Simulation summary

1. Na4CuPdF8 (P-1): hybrid DFT (HSE06) calculated band gap 3.44 eV
2. KO4I (I41/a): DFT (PBEsol) calculated band gap 2.52 eV